{"formula": "Zn2GeTe4", "sg": "I-42m", "case": "+1.5% uniaxial strain along [100]", "xc": "WC", "strain energy [meV atom⁻¹]": 0.626, "uniaxial stress σ (positive in tension) [GPa]": 0.492}
{"formula": "alpha-tellurium(IV) oxide", "sg": "P4_12_12", "case": "uniaxial strain ∥ [100]: -1.2%", "xc": "DFT (PBEsol)", "strain energy [meV atom⁻¹]": 0.173, "uniaxial stress σ (positive in tension) [GPa]": -0.310}